First-principles data

With r2SCAN, we obtain for IGZO (space group R3m) an incompressibility of 181 GPa.